{"formula": "monoclinic C18H10I2N2", "sg": "P21/c, #14", "xc": "r2SCAN+D3(BJ)", "ΔEf [eV per atom]": 0.0}
{"formula": "monoclinic Ba-Sn-In compound Ba2SnIn", "sg": "Cm, #8", "xc": "PBEsol", "remark": "doubtful: it relaxed to a cell whose proportions differ from the given one's by over 8%", "ΔEf [eV per atom]": -0.5}
{"formula": "hexagonal ZrRuAs (zirconium ruthenium arsenide)", "sg": "P-62m, #189", "xc": "AM05", "ΔEf [eV per atom]": -0.9}
{"formula": "monoclinic PdSiS2Te", "sg": "C2/m, #12", "xc": "r2SCAN", "remark": "doubtful: it includes the strain energy of another functional's geometry", "ΔEf [eV per atom]": -0.5}
{"formula": "tetragonal ordered BaMg0.5Zn0.5As2", "sg": "I-4m2, #119", "xc": "LAK", "remark": "doubtful: it includes the strain energy of another functional's geometry", "ΔEf [eV per atom]": -0.8}
{"formula": "MnFe3Co3Pt", "sg": "P4mm", "xc": "TM", "remark": "not the ground state; doubtful: it includes the strain energy of another functional's geometry", "ΔEf [eV per atom]": 0.0}
{"formula": "trigonal ordered PbSe0.8Te0.2", "sg": "P3m1, #156", "xc": "optB88-vdW", "remark": "doubtful: it includes the strain energy of another functional's geometry", "ΔEf [eV per atom]": -0.4}
{"formula": "Ti2NbSnS8", "sg": "P2/m", "xc": "rVV10", "ΔEf [eV per atom]": -1.1}
{"formula": "tetragonal Ag-In compound Ag4In3", "sg": "I4mm, #107", "xc": "PBEsol", "ΔEf [eV per atom]": 0.0}
{"formula": "rhombohedral platinum monoboride (PtB)", "sg": "R-3m, #166", "xc": "RPA@r2SCAN", "ΔEf [eV per atom]": -0.1}
{"formula": "trigonal TaW2S2Se4", "sg": "P3m1, #156", "xc": "rVV10", "ΔEf [eV per atom]": -0.7}
{"formula": "tetragonal CrPt4AuP (chromium platinum gold phosphide)", "sg": "P4/mmm, #123", "xc": "HSE06", "ΔEf [eV per atom]": -0.4}
{"formula": "cubic Y3SiN", "sg": "Pm-3m, #221", "xc": "N12", "ΔEf [eV per atom]": -0.9}
{"formula": "monoclinic Sc-Au-Al compound Sc3Au2Al4", "sg": "C2/m, #12", "xc": "PBEsol", "ΔEf [eV per atom]": -0.7}
{"formula": "Zr4Co7Ge6", "sg": "Im-3m", "xc": "r2SCAN", "ΔEf [eV per atom]": -0.6}
{"formula": "monoclinic ordered NaSr0.5Ca0.5MgSiN3", "sg": "C2, #5", "xc": "LDA", "remark": "doubtful: it includes the strain energy of another functional's geometry", "ΔEf [eV per atom]": -1.3}
{"formula": "rhombohedral CrAs2Se6", "sg": "R3, #146", "xc": "HSE06", "remark": "doubtful: it includes the strain energy of another functional's geometry", "ΔEf [eV per atom]": -0.1}
{"formula": "MnFe3PdNi5", "sg": "Pmm2", "xc": "BEEF-vdW", "ΔEf [eV per atom]": 0.0}
{"formula": "tetragonal Pb2ZnSTe2", "sg": "I4/mmm, #139", "xc": "r2SCAN", "ΔEf [eV per atom]": -0.4}
{"formula": "cubic Ba2GaNbO6 (barium gallium niobium oxide)", "sg": "Fm-3m, #225", "xc": "MACE-MPA-0 (machine-learned potential)", "ΔEf [eV per atom]": -2.7}
{"formula": "hexagonal KTaSe2 (potassium tantalum selenide)", "sg": "P63/mmc, #194", "xc": "r2SCAN", "ΔEf [eV per atom]": -1.1}
{"formula": "TiCo2PdSi4", "sg": "Pm", "xc": "PBEsol", "ΔEf [eV per atom]": -0.5}
{"formula": "tetragonal Rb2Cd2AsBi", "sg": "P4mm, #99", "xc": "PBEsol", "ΔEf [eV per atom]": -0.3}
{"formula": "monoclinic C9H4BrN3S2", "sg": "P21/c, #14", "xc": "SevenNet-l3i5+D3(BJ) (machine-learned potential)", "remark": "doubtful: it relaxed to a cell whose proportions differ from the given one's by over 8%", "ΔEf [eV per atom]": 0.1}
{"formula": "tetragonal Cu2CdTiTe4 (copper cadmium titanium telluride)", "sg": "I-42m, #121", "xc": "N12", "ΔEf [eV per atom]": -0.2}
{"formula": "monoclinic CaLaY2Te4 (calcium lanthanum yttrium telluride)", "sg": "P2/m, #10", "xc": "HSE06", "remark": "doubtful: it includes the strain energy of another functional's geometry", "ΔEf [eV per atom]": -1.7}
{"formula": "rhombohedral KCd2Hg2As3 (potassium cadmium mercury arsenide)", "sg": "R-3m, #166", "xc": "PET-MAD-S 1.6 (machine-learned potential)", "ΔEf [eV per atom]": -0.2}
{"formula": "rhombohedral ordered MoS0.5Se0.5Te", "sg": "R3m, #160", "xc": "rVV10", "ΔEf [eV per atom]": -0.4}
{"formula": "hexagonal Ti4PbC2Se", "sg": "P-6m2, #187", "xc": "HSE06", "ΔEf [eV per atom]": -1.0}
{"formula": "rhombohedral LiHgSeH", "sg": "R-3m, #166", "xc": "HSE06", "ΔEf [eV per atom]": -0.4}
{"formula": "trigonal ordered Pb2HgS2.5Se0.5", "sg": "P3m1, #156", "xc": "r2SCAN", "ΔEf [eV per atom]": -0.4}
{"formula": "Y4CoCuPd", "sg": "P2/m", "xc": "GAM", "ΔEf [eV per atom]": 0.0}